DFT results

low-density amorphous structure of InGaZnO₄ at 4.75 grams per cubic centimetre, In atom (neighbours O at 2.06, 2.14, 2.14, 2.17 and 2.26 Å; nearest metal Zn at 3.20 Å; 5.04 Å from the defect) at an O vacancy (charge +1; the missing O was bonded to 1 In, 1 Ga and 1 Zn; nearest metals In at 1.7 Å, Zn at 1.9 Å, Ga at 2.7 Å, Zn at 2.9 Å and Zn at 3.6 Å) by r²SCAN (remark: not checked against measurements; a learned potential made the glass; this method's Ga and In couplings were 30 to 70% too small in two measured radicals; the isotropic part lacks core polarization; this form is never the stable one in HSE06) => isotropic part of the ¹¹⁵In hyperfine tensor 158 MHz, principal ¹¹⁵In hyperfine coupling constant of least magnitude 155 MHz, intermediate-magnitude principal value of the ¹¹⁵In hyperfine tensor 156 MHz, largest-magnitude principal value of the ¹¹⁵In hyperfine tensor 164 MHz
amorphous In-Ga-Zn-O (In:Ga:Zn = 5:1:6), In atom (neighbours O at 2.00, 2.06, 2.09 and 2.13 Å; nearest metal Zn at 3.06 Å; 2.46 Å from the defect) at an O vacancy (charge +1; the missing O was bonded to 3 In and 1 Zn; nearest metals Zn at 1.8 Å, In at 2.3 Å, In at 2.5 Å, In at 2.8 Å and In at 2.9 Å) by LAK on r²SCAN geometries (remark: not checked against measurements; a learned potential made the glass; it may ionize in a larger cell; the isotropic part lacks core polarization; this form is never the stable one in HSE06) => isotropic part of the ¹¹⁵In hyperfine tensor 65.0 MHz, principal ¹¹⁵In hyperfine coupling constant of least magnitude 60.0 MHz, intermediate-magnitude principal value of the ¹¹⁵In hyperfine tensor 61.0 MHz, largest-magnitude principal value of the ¹¹⁵In hyperfine tensor 75.0 MHz
amorphous In-Ga-Zn-O (In:Ga:Zn = 1:1:2), In atom (neighbours O at 2.01, 2.11, 2.20, 2.25 and 2.26 Å; nearest metal Zn at 2.96 Å; 2.32 Å from the defect) at an O vacancy (charge +1; the missing O was bonded to 1 In, 1 Ga and 2 Zn; nearest metals Zn at 1.7 Å, Zn at 2.0 Å, In at 2.3 Å, Ga at 2.9 Å and Ga at 3.7 Å) by LAK on r²SCAN geometries (remark: not checked against measurements; a learned potential made the glass; the isotropic part lacks core polarization; this form is never the stable one in HSE06) => isotropic part of the ¹¹⁵In hyperfine tensor 24.0 MHz, principal ¹¹⁵In hyperfine coupling constant of least magnitude 6.0 MHz, intermediate-magnitude principal value of the ¹¹⁵In hyperfine tensor 12.0 MHz, largest-magnitude principal value of the ¹¹⁵In hyperfine tensor 55.0 MHz
amorphous In-Ga-Zn oxide (In:Ga:Zn = 4:1:1), In atom (neighbours O at 2.05, 2.06, 2.13, 2.24 and 2.55 Å; nearest metal In at 3.40 Å; 2.56 Å from the defect) at interstitial H (charge 0; as H on metal; nearest metals In at 2.2 Å, In at 2.6 Å, Ga at 2.6 Å, In at 2.7 Å and In at 3.0 Å) by r²SCAN (remark: a learned potential made the glass; the structure isn't a minimum in HSE06; this method's Ga and In couplings were 30 to 70% too small in two measured radicals; the isotropic part lacks core polarization; this form is never the stable one in HSE06) => isotropic part of the ¹¹⁵In hyperfine tensor -93.9 MHz, principal ¹¹⁵In hyperfine coupling constant of least magnitude -90.7 MHz, intermediate-magnitude principal value of the ¹¹⁵In hyperfine tensor -95.2 MHz, largest-magnitude principal value of the ¹¹⁵In hyperfine tensor -95.6 MHz
amorphous In-Zn mixed oxide with a molar In-to-Zn ratio of 2:1, In atom (neighbours O at 2.15, 2.16, 2.18, 2.19 and 2.24 Å; nearest metal Zn at 3.00 Å; 3.81 Å from the defect) at an O vacancy (charge +1; the missing O was bonded to 3 In and 1 Zn; nearest metals In at 1.8 Å, In at 2.2 Å, Zn at 2.2 Å, In at 2.8 Å and In at 3.6 Å) by LAK on r²SCAN geometries (remark: not checked against measurements; a learned potential made the glass; it may ionize in a larger cell; the isotropic part lacks core polarization; this form is never the stable one in HSE06) => isotropic part of the ¹¹⁵In hyperfine tensor 61.9 MHz, principal ¹¹⁵In hyperfine coupling constant of least magnitude 60.8 MHz, intermediate-magnitude principal value of the ¹¹⁵In hyperfine tensor 61.2 MHz, largest-magnitude principal value of the ¹¹⁵In hyperfine tensor 63.7 MHz
amorphous In-Ga-Zn-O (In:Ga:Zn = 4:2:3), In atom (neighbours O at 2.12, 2.16, 2.19, 2.20, 2.30 and 2.60 Å; nearest metal In at 3.33 Å; 6.97 Å from the defect) at an O vacancy (charge +1; the missing O was bonded to 2 In and 2 Zn; nearest metals In at 2.0 Å, Zn at 2.2 Å, Zn at 2.6 Å, In at 3.2 Å and In at 3.5 Å) by r²SCAN (remark: not checked against measurements; a learned potential made the glass; it may ionize in a larger cell; this method's Ga and In couplings were 30 to 70% too small in two measured radicals; the isotropic part lacks core polarization; this form is never the stable one in HSE06) => isotropic part of the ¹¹⁵In hyperfine tensor 189 MHz, principal ¹¹⁵In hyperfine coupling constant of least magnitude 188 MHz, intermediate-magnitude principal value of the ¹¹⁵In hyperfine tensor 188 MHz, largest-magnitude principal value of the ¹¹⁵In hyperfine tensor 192 MHz
amorphous In-Ga-Zn-O (In:Ga:Zn = 3:1:1), In atom (neighbours O at 2.06, 2.13, 2.14, 2.16 and 2.31 Å; nearest metal Zn at 3.05 Å; 4.32 Å from the defect) at an O vacancy (charge +1; the missing O was bonded to 2 In and 2 Zn; nearest metals Zn at 1.7 Å, In at 2.1 Å, Zn at 2.3 Å, In at 2.4 Å and In at 3.8 Å) by r²SCAN (remark: not checked against measurements; a learned potential made the glass; it may ionize in a larger cell; this method's Ga and In couplings were 30 to 70% too small in two measured radicals; the isotropic part lacks core polarization; this form is never the stable one in HSE06) => isotropic part of the ¹¹⁵In hyperfine tensor 112 MHz, principal ¹¹⁵In hyperfine coupling constant of least magnitude 110 MHz, intermediate-magnitude principal value of the ¹¹⁵In hyperfine tensor 110 MHz, largest-magnitude principal value of the ¹¹⁵In hyperfine tensor 117 MHz
amorphous In-Ga-Zn-O (In:Ga:Zn = 5:1:3), In atom (neighbours O at 2.04, 2.07, 2.12 and 2.17 Å; nearest metal Zn at 2.95 Å; 2.57 Å from the defect) at an O vacancy (charge +1; the missing O was bonded to 4 In; nearest metals In at 2.0 Å, In at 2.3 Å, In at 2.4 Å, In at 2.6 Å and In at 3.7 Å) by LAK on r²SCAN geometries (remark: not checked against measurements; a learned potential made the glass; it may ionize in a larger cell; the isotropic part lacks core polarization; this form is never the stable one in HSE06) => isotropic part of the ¹¹⁵In hyperfine tensor 38.2 MHz, principal ¹¹⁵In hyperfine coupling constant of least magnitude 36.3 MHz, intermediate-magnitude principal value of the ¹¹⁵In hyperfine tensor 36.7 MHz, largest-magnitude principal value of the ¹¹⁵In hyperfine tensor 41.7 MHz
amorphous In-Ga-Zn-O (In:Ga:Zn = 2:3:1), In atom (neighbours O at 2.09, 2.10, 2.10 and 2.25 Å; nearest metal Ga at 3.21 Å; 2.03 Å from the defect) with the most spin in its sphere at an O vacancy holding one H (charge 0; as H on metal; the missing O was bonded to 2 In, 1 Ga and 1 Zn; nearest metals In at 1.9 Å, In at 2.0 Å, In at 2.6 Å, In at 2.8 Å and Ga at 3.4 Å) by r²SCAN (remark: not checked against measurements; a learned potential made the glass; this method's Ga and In couplings were 30 to 70% too small in two measured radicals; the isotropic part lacks core polarization; this form is never the stable one in HSE06) => isotropic part of the ¹¹⁵In hyperfine tensor 2015 MHz, principal ¹¹⁵In hyperfine coupling constant of least magnitude 1966 MHz, intermediate-magnitude principal value of the ¹¹⁵In hyperfine tensor 1972 MHz, largest-magnitude principal value of the ¹¹⁵In hyperfine tensor 2107 MHz
amorphous In-Ga-Zn-O (In:Ga:Zn = 1:4:1), In atom (neighbours O at 2.09, 2.14, 2.24, 2.25, 2.37 and 2.39 Å; nearest metal Ga at 3.14 Å; 4.68 Å from the defect) at an O vacancy (charge +1; the missing O was bonded to 1 In, 2 Ga and 1 Zn; nearest metals Ga at 1.8 Å, In at 2.3 Å, Zn at 2.7 Å, Ga at 2.8 Å and Zn at 3.2 Å) by HSE06 on r²SCAN geometries (remark: not checked against measurements; a learned potential made the glass; this method's Ga and In couplings were 30 to 70% too small in two measured radicals; the isotropic part lacks core polarization; this form is never the stable one in HSE06) => isotropic part of the ¹¹⁵In hyperfine tensor 79.7 MHz, principal ¹¹⁵In hyperfine coupling constant of least magnitude 78.9 MHz, intermediate-magnitude principal value of the ¹¹⁵In hyperfine tensor 79.0 MHz, largest-magnitude principal value of the ¹¹⁵In hyperfine tensor 81.2 MHz
amorphous In₂O₃, In atom (neighbours O at 2.16, 2.16, 2.17 and 2.17 Å; nearest metal In at 3.14 Å; 1.96 Å from the defect) with the most spin in its sphere at an O vacancy (charge +1; the missing O was bonded to 3 In; nearest metals In at 2.0 Å, In at 2.1 Å, In at 2.5 Å, In at 3.4 Å and In at 3.7 Å) by LAK on r²SCAN geometries (remark: not checked against measurements; a learned potential made the glass; the isotropic part lacks core polarization; this form is never the stable one in HSE06) => isotropic part of the ¹¹⁵In hyperfine tensor 1889 MHz, principal ¹¹⁵In hyperfine coupling constant of least magnitude 1817 MHz, intermediate-magnitude principal value of the ¹¹⁵In hyperfine tensor 1819 MHz, largest-magnitude principal value of the ¹¹⁵In hyperfine tensor 2030 MHz
amorphous In-Ga oxide (In:Ga = 1:2), In atom (neighbours O at 2.07, 2.15, 2.19, 2.20, 2.32 and 2.45 Å; nearest metal Ga at 3.00 Å; 4.17 Å from the defect) at an O vacancy (charge +1; the missing O was bonded to 1 In and 3 Ga; nearest metals Ga at 2.1 Å, In at 2.1 Å, Ga at 2.2 Å, Ga at 2.4 Å and Ga at 3.2 Å) by LAK on r²SCAN geometries (remark: not checked against measurements; a learned potential made the glass; it may ionize in a larger cell; the isotropic part lacks core polarization; this form is never the stable one in HSE06) => isotropic part of the ¹¹⁵In hyperfine tensor 74.0 MHz, principal ¹¹⁵In hyperfine coupling constant of least magnitude 72.1 MHz, intermediate-magnitude principal value of the ¹¹⁵In hyperfine tensor 72.4 MHz, largest-magnitude principal value of the ¹¹⁵In hyperfine tensor 77.5 MHz
amorphous In-Ga-Zn-O (In:Ga:Zn = 10:1:1), In atom (neighbours O at 2.11, 2.14, 2.25, 2.34, 2.38 and 2.41 Å; nearest metal Ga at 3.17 Å; 5.49 Å from the defect) at an O vacancy (charge +1; the missing O was bonded to 3 In and 1 Zn; nearest metals In at 2.2 Å, In at 2.2 Å, Zn at 2.7 Å, In at 2.8 Å and Zn at 3.7 Å) by LAK on r²SCAN geometries (remark: not checked against measurements; a learned potential made the glass; the isotropic part lacks core polarization; this form is never the stable one in HSE06) => isotropic part of the ¹¹⁵In hyperfine tensor 61.7 MHz, principal ¹¹⁵In hyperfine coupling constant of least magnitude 61.0 MHz, intermediate-magnitude principal value of the ¹¹⁵In hyperfine tensor 61.2 MHz, largest-magnitude principal value of the ¹¹⁵In hyperfine tensor 62.9 MHz
amorphous In-Ga-Zn oxide (In:Ga:Zn = 2:1:1), In atom (neighbours O at 2.18, 2.21, 2.27, 2.32, 2.34 and 2.45 Å; nearest metal Zn at 3.03 Å; 4.38 Å from the defect) at an O vacancy (charge +1; the missing O was bonded to 1 In and 2 Ga; nearest metals Ga at 1.8 Å, In at 2.0 Å, Ga at 2.2 Å, Zn at 3.4 Å and In at 3.6 Å) by r²SCAN (remark: not checked against measurements; a learned potential made the glass; this method's Ga and In couplings were 30 to 70% too small in two measured radicals; the isotropic part lacks core polarization; this form is never the stable one in HSE06) => isotropic part of the ¹¹⁵In hyperfine tensor 135 MHz, principal ¹¹⁵In hyperfine coupling constant of least magnitude 134 MHz, intermediate-magnitude principal value of the ¹¹⁵In hyperfine tensor 134 MHz, largest-magnitude principal value of the ¹¹⁵In hyperfine tensor 138 MHz
amorphous In-Zn oxide (In:Zn = 5:1), In atom (neighbours O at 2.04, 2.04, 2.05 and 2.06 Å; H at 2.10 Å; nearest metal Zn at 3.10 Å; 2.1 Å from the defect) at interstitial H (charge 0; as H on metal; nearest metals Zn at 1.7 Å, In at 2.1 Å, In at 3.0 Å, In at 3.1 Å and In at 3.2 Å) by r²SCAN (remark: a learned potential made the glass; the structure isn't a minimum in HSE06; this method's Ga and In couplings were 30 to 70% too small in two measured radicals; the isotropic part lacks core polarization; this form is never the stable one in HSE06) => isotropic part of the ¹¹⁵In hyperfine tensor -193 MHz, principal ¹¹⁵In hyperfine coupling constant of least magnitude -180 MHz, intermediate-magnitude principal value of the ¹¹⁵In hyperfine tensor -199 MHz, largest-magnitude principal value of the ¹¹⁵In hyperfine tensor -200 MHz
amorphous In-Ga mixed oxide with a molar In-to-Ga ratio of 1:1, In atom (neighbours O at 2.05, 2.05, 2.12, 2.19 and 2.20 Å; nearest metal Ga at 3.13 Å; 2.35 Å from the defect) at an O vacancy (charge +1; the missing O was bonded to 1 In and 2 Ga; nearest metals Ga at 1.8 Å, Ga at 1.9 Å, In at 2.3 Å, In at 3.5 Å and Ga at 3.6 Å) by HSE06 on r²SCAN geometries (remark: not checked against measurements; a learned potential made the glass; this method's Ga and In couplings were 30 to 70% too small in two measured radicals; the isotropic part lacks core polarization; this form is never the stable one in HSE06) => isotropic part of the ¹¹⁵In hyperfine tensor -20.0 MHz, principal ¹¹⁵In hyperfine coupling constant of least magnitude -13.1 MHz, intermediate-magnitude principal value of the ¹¹⁵In hyperfine tensor -23.0 MHz, largest-magnitude principal value of the ¹¹⁵In hyperfine tensor -23.9 MHz
amorphous In-Zn mixed oxide with a molar In-to-Zn ratio of 1:3, In atom (neighbours O at 2.07, 2.14, 2.15, 2.18 and 2.28 Å; H at 2.30 Å; nearest metal Zn at 2.97 Å; 2.3 Å from the defect) at an O vacancy holding two H (charge +1; as two H on metals; the missing O was bonded to 1 In and 3 Zn; nearest metals Zn at 1.9 Å, Zn at 2.1 Å, Zn at 2.2 Å, In at 2.4 Å and Zn at 3.0 Å) by HSE06 on r²SCAN geometries (remark: a learned potential made the glass; the structure isn't a minimum in HSE06; this method's Ga and In couplings were 30 to 70% too small in two measured radicals; the isotropic part lacks core polarization; this form is never the stable one in HSE06) => isotropic part of the ¹¹⁵In hyperfine tensor -32.9 MHz, principal ¹¹⁵In hyperfine coupling constant of least magnitude -27.3 MHz, intermediate-magnitude principal value of the ¹¹⁵In hyperfine tensor -35.4 MHz, largest-magnitude principal value of the ¹¹⁵In hyperfine tensor -36.0 MHz
amorphous In-Ga-Zn oxide (In:Ga:Zn = 2:1:2), In atom (neighbours O at 2.13, 2.19, 2.22, 2.22, 2.39 and 2.53 Å; nearest metal Zn at 2.92 Å; 4.74 Å from the defect) at interstitial H (charge 0; as H on metal; nearest metals Zn at 1.7 Å, Ga at 2.0 Å, In at 2.9 Å, In at 3.0 Å and Ga at 3.2 Å) by LAK on r²SCAN geometries (remark: a learned potential made the glass; the structure isn't a minimum in HSE06; the isotropic part lacks core polarization; this form is never the stable one in HSE06) => isotropic part of the ¹¹⁵In hyperfine tensor -36.1 MHz, principal ¹¹⁵In hyperfine coupling constant of least magnitude -32.2 MHz, intermediate-magnitude principal value of the ¹¹⁵In hyperfine tensor -38.0 MHz, largest-magnitude principal value of the ¹¹⁵In hyperfine tensor -38.2 MHz
amorphous In-Zn mixed oxide with a molar In-to-Zn ratio of 1:2, metal with the most spin at an O vacancy (charge +1) by HSE06 on r²SCAN geometries (remark: not checked against measurements; a learned potential made the glass; this method's Ga and In couplings were 30 to 70% too small in two measured radicals; the isotropic part lacks core polarization; such forms are almost never the stable ones; most sites may ionize in a larger cell; some sites aren't minima in HSE06) => isotropic ¹¹⁵In hyperfine coupling (mean over 12 sites where that is In) 2438 MHz, minimum isotropic ¹¹⁵In hyperfine coupling constant among 12 sites where that atom is In 1320 MHz, isotropic part of the ¹¹⁵In hyperfine tensor (highest across 12 sites where the atom concerned is In) 3959 MHz, scatter (1σ) of the isotropic ¹¹⁵In hyperfine coupling (over 12 sites where that is In) 687 MHz
amorphous In-Ga-Zn oxide (In:Ga:Zn = 3:2:1), In atom (neighbours O at 2.00, 2.12, 2.16 and 2.19 Å; nearest metal Ga at 2.83 Å; 1.94 Å from the defect) at an O vacancy (charge +1; the missing O was bonded to 3 In and 1 Ga; nearest metals Ga at 1.5 Å, In at 1.9 Å, In at 2.3 Å, In at 2.9 Å and Ga at 3.7 Å) by HSE06 on r²SCAN geometries (remark: not checked against measurements; a learned potential made the glass; this method's Ga and In couplings were 30 to 70% too small in two measured radicals; the isotropic part lacks core polarization; this form is never the stable one in HSE06) => isotropic part of the ¹¹⁵In hyperfine tensor 850 MHz, principal ¹¹⁵In hyperfine coupling constant of least magnitude 786 MHz, intermediate-magnitude principal value of the ¹¹⁵In hyperfine tensor 790 MHz, largest-magnitude principal value of the ¹¹⁵In hyperfine tensor 975 MHz
amorphous In-Ga mixed oxide with a molar In-to-Ga ratio of 3:1, In atom (neighbours O at 2.08, 2.09, 2.17, 2.17, 2.25 and 2.33 Å; nearest metal Ga at 3.38 Å; 4.96 Å from the defect) at an O vacancy (charge +1; the missing O was bonded to 2 In and 1 Ga; nearest metals Ga at 1.8 Å, In at 2.1 Å, In at 2.7 Å, In at 2.9 Å and In at 3.7 Å) by LAK on r²SCAN geometries (remark: not checked against measurements; a learned potential made the glass; the isotropic part lacks core polarization; this form is never the stable one in HSE06) => isotropic part of the ¹¹⁵In hyperfine tensor 62.5 MHz, principal ¹¹⁵In hyperfine coupling constant of least magnitude 59.2 MHz, intermediate-magnitude principal value of the ¹¹⁵In hyperfine tensor 60.2 MHz, largest-magnitude principal value of the ¹¹⁵In hyperfine tensor 68.1 MHz